r2SCAN gives SrCaMg$_{5}$Ag intermetallic (space group No. 6) a calculated electronic band gap of 0.0 eV.
PBEsol predicts that CaNi$_{2}$Ga$_{2}$ intermetallic (space group No. 129) has a bulk modulus of 98 GPa.
HSE06 gives double perovskite Ca$_{2}$CoTeO$_{6}$ a formation energy of -2.1 eV per atom.
r2SCAN predicts that a (100) slab of Ti$_{4}$Nb$_{4}$Zn intermetallic (space group No. 139) (18.7 Å thin film) has an E$_{vac}$ − E$_{F}$ of 3.5 eV.
PBEsol+D3 gives a substitutional Ge impurity at the Ga site in zinc gallium selenide ZnGa$_{2}$Se$_{4}$ (space group No. 111) (1/8 substitution) (remark: doubtful) a total spin magnetic moment of the cell of 0.009 μ_B and a maximum site-projected spin moment of 0.001 μ_B.
HSE06 gives a substitutional P impurity at the Sb site (next to 4 Ga) in InGa$_{4}$As$_{2}$Sb$_{3}$ (space group No. 8) (1/9 substitution) a calculated widest DOS gap near the Fermi level E$_{F}$ of 0.439 eV and a calculated gap between the highest occupied and lowest unoccupied levels of 0.439 eV.
PBEsol+DMFT gives V$_{4}$AlC$_{2}$P (space group No. 187) a maximum long-time d-shell magnetic moment in the paramagnetic phase of 0.107 μ_B, a maximum short-time (τ = 0) d-shell moment of 1.779 μ_B and a quasiparticle mass enhancement of 1.196.
HISS predicts that a neutral Li interstitial in LaYBi$_{2}$ intermetallic (space group No. 166) (28-atom supercell) has a density of states N(E) averaged over approximately E$_{F}$ ± 0.4 eV of 0.131 states/eV per atom.
PBEsol predicts that a (010) slab of TaPt$_{5}$ intermetallic (space group No. 65) (5.9 Å thin film) has an E$_{vac}$ − E$_{F}$ of 5.0 eV.
r2SCAN+rVV10 gives the (11-20) surface of Ta2RuCoSi2 (space group R-3m) (7.8 Å film) an E$_{vac}$ − E$_{F}$ of 4.6 eV.
HSE06 gives Be substituting for In in AgInSe2 (space group R-3m) (1 in 7) (remark: doubtful: it includes the strain energy of another functional's geometry) a substitution energy E$_{sub}$ of 0.9 eV.
r2SCAN+SOC gives a substitutional Ga impurity at the Al site in yttrium aluminum carbide Y$_{3}$AlC$_{3}$ (space group No. 51) (1/4 substitution) (remark: doubtful: it includes the strain energy of another functional's geometry) a substitution energy E$_{sub}$ of -0.1 eV.